| crystal | symmetry | functional | Hf 5d projected DOS at the Fermi level (states/eV per Hf atom) | Rh 4d projected DOS at the Fermi level (states/eV per Rh atom) |
|---|---|---|---|---|
| Mg-Hf-Rh compound Mg₅HfRh₆ | Cmmm | r2SCAN meta-GGA | 0.27 | 0.45 |